According to r²SCAN with HSE06 band edges, the Ni_i defect in c-In2O3 (remark: a lower state may be missing; a charge may not be stable; the carriers may be the host's own; a further charge may be stable) has a highest stable charge of 4 e.

At the r²SCAN ΔSCF level, an N atom (bonded to 6 Ti at 2.05 to 2.13 Å; 1.1 Å into the electrode from the electrode's outer plane) in a stack of monoclinic HfO2(001) sandwiched between TiN(111) electrodes (remark: atoms' shifts narrowly missed their lab check; one small model of the interface) shows a core-level N 1s binding energy (from the Fermi level, calibrated to one measured line) of 397.56 eV and a core-level N 1s binding-energy shift (relative to the mean line inside the electrode) of 0.48 eV.

At the LAK on r²SCAN geometries level, an O atom (bonded to 1 In, 1 Ga and 1 Zn; to 1 In, 1 Ga and 2 Zn without the defect; 3.45 Å from the defect) at an O vacancy (charge 0; the missing O was bonded to 1 In, 1 Ga and 1 Zn; nearest metals Zn at 1.3 Å, Ga at 2.0 Å, In at 2.4 Å, Ga at 3.2 Å and Ga at 3.5 Å) in amorphous phase of InGaZnO4 (270 K/ps quench) (remark: such values missed their lab check; a learned potential made the glass) shows a quadrupole coupling C_Q of ¹⁷O of -3.67 MHz.

At the PBE0-D3(BJ) level, the gas-phase reaction Pd(allyl)(hfac) → Pd(allyl) + hfac (hfac: hexafluoroacetylacetonato) (remark: not checked against measurements) shows a bond dissociation enthalpy at 298 K of 411.0 kJ/mol and a reaction entropy at 298 K and 1 bar of 228 J/(mol K).

At the r2SCAN level, β-Ga2O3 (C2/m) with Nb on 2.5% of the Ga sites (9.5×10²⁰ cm⁻³) (periodic array of neutral dopants, site beside 6 O, at the undoped r2SCAN lattice, site symmetry m) (remark: not checked against measurements) shows a mean nearest-neighbor distance of Nb of 2.070 Å, a shortest nearest-neighbor distance of Nb of 1.979 Å, a longest nearest-neighbor distance of Nb of 2.158 Å, a displacement of Nb from the lattice site of 0.05 Å, a magnetic moment per dopant of 1.23 μB and a mean nearest-neighbor distance of the replaced atom in the undoped host of 1.998 Å.

According to r²SCAN+rVV10, a 5-atom antimony nucleus on the clean α-Al2O3(0001) surface (most stable cluster geometry obtained, surface reaction not included) (remark: this method missed its lab check; the flat form isn't level) has a binding energy per atom against isolated adatoms (positive if bound) of 1.38 eV, an energy to detach one atom as an isolated adatom of 1.19 eV, a binding energy per atom against free atoms (positive if bound) of 2.48 eV and an energy to split into adsorbed clusters of 3 and 2 atoms of 1.00 eV.

At the DLPNO-CCSD(T)/CBS//B3LYP-D4 plus ωB97M-V/SMD solvation level, the aqueous reaction of HF with Si(NH2)2F–NH2 (a molecular model of silicon nitride) to cleave the Si–N linkage (with 3 extra explicit water molecules and 1 M etchant, via an associative route other than the lowest route identified) (remark: this method missed its lab check; ωB97M-V's Si-N barriers are far below those from measured etch rates) shows a Gibbs energy barrier at 25 °C (largest rise from the reactants or any minimum reached first) of 45.7 kJ/mol.

At the ωB97M-V/SMD//B3LYP-D4 level, the aqueous cleavage of the Si-Si bond of Si(SiH3)2(OH)-SiH3 (a cluster model of silicon) by water (no further explicit waters, etchant at 1 mol/L, direct path with no adduct) (remark: this method missed its lab check) shows an electronic energy of the transition state relative to the separated reactants (Si-O forms, Si-Si breaks and H transfer) of 115.2 kJ/mol and an electronic energy of the product complex relative to the separated reactants of -95.6 kJ/mol.

At the PBE0-D3(BJ)//ωB97X-D3(BJ) level, the gas-phase ion-pair formation e⁻ + NbI5 → NbI4⁺ + I⁻ + e⁻ (remark: not checked against measurements) shows a thermochemical threshold energy at 0 K of 5.60 eV.

According to RPBE, NH2 adsorbed on bare θ-TaN(0001), ending in Ta (coverage 1.12 per nm², intact) (remark: the surface is metastable, as it has a lower form; at best metastable, as a reacted form is lower in r2SCAN+rVV10) has a shortest bond from adsorbate N to surface Ta of 2.18 Å.

At the r²SCAN+rVV10 level, (Bi, F) co-doped anatase TiO2 (1 Bi_Ti + 1 F_O in 8 f.u.) (lowest-energy configuration found, zero stress, space group Cm, ideal anatase axes with a ≤ b) (remark: not checked against measurements; functionals give different space groups) shows a lattice constant a of 3.774 Å, a lattice constant b of 3.799 Å, a lattice constant c of 10.235 Å, a volume per formula unit of 36.69 Å³ and a largest deviation of a cell angle from 90° of 0.2 degrees.

According to PBEsol (partly with r²SCAN force constants) + T-matrix and Boltzmann transport, the Ga_Si defect in zinc-blende SiC ([defect] = 1×10²⁰ cm⁻³, q = -1, ignoring scattering from mobile carriers) (remark: the same calculation in r2SCAN missed its lab check on dopants that give free carriers; the defect's scattering is probably a little low) has a mean phonon-defect scattering rate from the force-constant change alone (2 THz) of 0.010 ns⁻¹, a mean phonon-defect scattering rate from the force-constant change alone (3 THz) of 0.053 ns⁻¹, a mean phonon-defect scattering rate from the force-constant change alone (4 THz) of 0.23 ns⁻¹, a mean phonon-defect scattering rate from the force-constant change alone (6 THz) of 3.3 ns⁻¹, a mean phonon-defect scattering rate from the force-constant change alone (8 THz) of 29 ns⁻¹ and a mean phonon-defect scattering rate from the force-constant change alone (12 THz) of 25 ns⁻¹.

At the r²SCAN+rVV10 level, t-phase ZrO2 (P42/nmc) with 6.25% Fe (cation-site basis) and 1.56% compensating O vacancies (O-site basis) (stress-free, Zr30Fe2O63 SQS supercell, one configuration) shows a density of 5.989 g/cm³.

At the r²SCAN+rVV10 level, gallium-doped ZrO2 in the polar Pca2_1 phase, Ga on 6.25% of cation sites with compensating V_O on 1.56% of O sites (single-domain (111) epitaxial film at +2% in-plane biaxial strain, single Zr30Ga2O63 SQS, 1 ∥ long axis, 3 ∥ polarization defined relative to the fluorite phase) (remark: not checked against measurements) shows a piezoelectric constant e33 of -1.38 C/m², a piezoelectric constant e31 of -2.24 C/m², a piezoelectric constant e32 of -2.50 C/m², a piezoelectric constant e15 of -0.28 C/m² and a piezoelectric constant e24 of 1.05 C/m².

According to HSE06-D3(BJ)//r²SCAN+rVV10, the reaction O-H* + HfI4 → O-HfI3* + HI at a full inhibitor layer of acetic acid (bound by AcOH + OH* → C2H3O2* + H2O; 3.4 per nm²) on amorphous SiO2 with 4.1 OH per nm² (1.45 nm² cell) (remark: not checked against measurements; a higher saddle may lie on the way; an unconfirmed saddle; one patch of a glass that a learned potential made; the slab has a lower form) has a transition-state energy (relative to the separated reactants) of -0.88 eV, an activation barrier (from the adsorbed state) of 0.84 eV and a shift of the transition-state energy by the inhibitor (inhibited less uninhibited surface, each at its best site) of 0.06 eV.

At the RPBE ΔSCF on r²SCAN+rVV10 geometries level, an O atom (bonded to H, and to Si and Co of the surface) of intact adsorbed OH on adsorbate-free (111) surface of CoSi2 with Si/Co/Si as its top three atomic layers (surface concentration Γ = 0.91 nm⁻²) (remark: not checked against measurements) shows a core-level O 1s binding-energy shift (relative to O bonded to 2 H in gaseous H2O, after adding the adsorbate-free surface's work function) of -2.89 eV.

At the r²SCAN+rVV10 level, a free-standing (001) film of 6 cation layers cut from tetragonal (P42/nmc) HfO2 (indexed on a 3.6 × 3.6 × 5.2 Å cell, with 1 × (O replaced by 2 Cl) on each face per 25 Å² cell) (remark: not checked against measurements; the film left that phase as it relaxed, and what it became depends on the search; the k-mesh can miss a band edge) shows an ionisation energy (face with the higher vacuum level) of 8.39 eV, an ionisation energy (face with the lower vacuum level) of 7.27 eV, an electron affinity (face with the higher vacuum level) of 5.04 eV, an electron affinity (face with the lower vacuum level) of 3.92 eV and a calculated band gap (counting any surface states) of 3.36 eV.

At the r²SCAN+rVV10 level, a short-circuited Rh(111)/HfO2(001)/Rh(111) capacitor with a polar Pca2_1 film (single-domain film of 8 cation layers, sharp interfaces, fcc Rh electrodes strained to the film lattice, P relative to cubic fluorite) (remark: not checked against measurements; the electrode is strained by up to 5.8%) shows an out-of-plane zero-field polarization of the structure in the film's middle (counted from cubic fluorite) of 60.4 μC/cm², an electric displacement field in the film's middle of 61.5 μC/cm² and an out-of-plane strain in the film's middle (relative to the bulk at the same in-plane lattice) of -0.3 %.

At the PBE0-D3(BJ)//ωB97X-D3(BJ) level, the removal of CO from gaseous FeI(CO)4 to leave FeI(CO)3 (remark: not checked against measurements; a ground state's spin is unsure) shows a bond dissociation energy at 0 K of 1.15 eV.

At the rev-vdW-DF2 level, the reaction Ru(tmm)(CO)3* → Ru(CH2C(CH)CH2)(CO)3* + H* on Ru(0001) precovered with 3.8 NH per nm² (1.59 nm² cell, tmm: trimethylenemethane) shows a C-H distance in the transition state (breaking bond) of 1.57 Å, a magnitude of the transition state's imaginary frequency (rigid slab) of 786 cm-1, a net Bader charge on the adsorbate in the transition state of -1.20 e and a zero-point correction to the forward barrier of -0.15 eV.

According to PBEsol, (Ca, Ta)-codoped t-ZrO2 (P42/nmc) with dopants on 3.12% and 6.25% of cation sites, respectively (stress-free, Zr29Ta2CaO64 SQS supercell, one configuration) (remark: the same calculation in r2SCAN+rVV10 missed its lab check) has an energy relative to the polar Pca21 phase of 23.9 meV per formula unit.

At the r2SCAN level, an O atom (bonded to 3 In and 1 Zn at 2.14 to 2.19 Å) (the lower in coupling of 2 such) in amorphous In-Ga-Zn-O (In:Ga:Zn = 4:1:1) (defect-free quenched configuration #2) (remark: such values missed their lab check; a learned potential made the glass) shows a quadrupole coupling C_Q of ¹⁷O of 3.28 MHz and a field-gradient asymmetry η of 0.22.

According to ωB97X-D3(BJ), gaseous RuOI2⁻ (doublet, anion of: diiodooxoruthenium) has a zero-point energy of 0.112 eV.

According to r²SCAN+rVV10, a neutral B atom on Ga's site in 2×2-reconstructed GaN(0001) surface with N adatoms and H coverage (1.05 nm² supercell) has a mean length of the B atom's bonds to the host (in the top atomic layer (a covered site)) of 1.63 Å, a mean length of the B atom's bonds to the host (in the third atomic layer) of 1.65 Å and a mean length of the B atom's bonds to the host (in the fifth atomic layer) of 1.66 Å.